| compound | space group | case | functional | result |
|---|---|---|---|---|
| AgZnMn4Se8 | No. 216 | - | r2SCAN meta-GGA | bulk modulus 67 GPa |
| BaHo4Si5O17 | No. 11 | - | r2SCAN meta-GGA | bulk modulus 123 GPa |
| La5RuIn | No. 123 | - | r2SCAN meta-GGA | absorption of a small sphere in water (400 to 700 nm) 16 μm²/μm³; absorption of a small sphere in water (700 to 1350 nm) 4.7 μm²/μm³ |
| Cu3Sn4 | No. 12 | - | r2SCAN meta-GGA | volume 19.7 Å³/atom |
| LaGdCu2O2Te2 | No. 99 | - | r2SCAN meta-GGA | field gradient Vzz (O) -1.03 ×10²¹ V/m²; field gradient's asymmetry (O) 0.51; quadrupole coupling size (O) 0.635 MHz; highest NQR line (O) 0.182 MHz |
| BaSr6Mg6 | No. 71 | - | r2SCAN meta-GGA | mean Bader charge (Ba) 0.85 e; mean Bader charge (Sr) 1.00 e; mean Bader charge (Mg) -1.14 e |
| EuAu2 | No. 74 | - | r2SCAN meta-GGA | site moments (Eu) 6.83 μB |
| C15H13NO3 | No. 2 | - | r2SCAN+rVV10 | nearest neighbours (H–N) 1.01 Å; nearest neighbours (C–H) 1.08 Å; nearest neighbours (C–O) 1.22 Å; nearest neighbours (C–C) 1.39 Å; nearest neighbours (C–N) 1.39 Å |
| K5UBr8 | No. 82 | - | r2SCAN+U | site moments (U) 2.82 μB |
| AgHgPS4 | Pc | - | r2SCAN meta-GGA | bulk modulus 35 GPa |
| Zr2Ir2Ge | C2/c | 193Ir Mössbauer spectrum | r2SCAN meta-GGA | isomer shift against Ir metal (Ir) 1.05 mm/s |
| Hf3Mo3As2P | No. 189 | - | r2SCAN meta-GGA | electrons per atom (filled shells, Hf 5d) 3.1; band centre from the Fermi level (filled shells, Hf 5d) -2.79 eV; electrons per atom (filled shells, Mo 4d) 5.5; band centre from the Fermi level (filled shells, Mo 4d) -2.18 eV; electrons per atom (filled shells, As 4s) 1.4; band centre from the Fermi level (filled shells, As 4s) -12.32 eV |
| TlPb2PuCl8 | P2/m | - | r2SCAN+U | electrons per atom (filled shells, Pu 6d) 1.7; electrons per atom (filled shells, Pu 5f) 5.2; band centre from the valence band top (filled shells, Pu 5f) -0.59 eV; electrons per atom (filled shells, Cl 3p) 5.4; band centre from the valence band top (filled shells, Cl 3p) -2.59 eV |
| AgHf4S8 | F-43m | - | r2SCAN meta-GGA | interband ε2 (0.5 eV) 5.6; interband ε2 (0.75 eV) 1.0; interband ε2 (1 eV) 0.91; interband ε2 (1.25 eV) 0.99; interband ε2 (1.5 eV) 0.76; interband ε2 (2 eV) 0.69 |
| Pu2Br4F | R-3m | - | r2SCAN+U | formation energy -2.38 eV/atom |
| Nb5CuSn3 | No. 193 | - | r2SCAN meta-GGA | mean interband ε2 from 800 to 2500 nm 41 |